r²SCAN gives HgPdYGe2 (I-4m2) a wavenumber of the lowest-lying optical phonon at the Brillouin zone centre (negative if imaginary) of 44.70 cm^-1.
rev-vdW-DF2 predicts that TaS2H (R3m) has a computed band-gap energy of 1.92 eV.
mBJ gives brownmillerite Sr2In2O5 (Ima2) (+1.2% biaxial strain in the (100) plane) a computed band-gap energy of 2.74 eV.
HSE predicts that ordered Mg0.5Hg0.5Te (P3m1) (pressurized to 4 GPa) has a computed band-gap energy of 1.26 eV.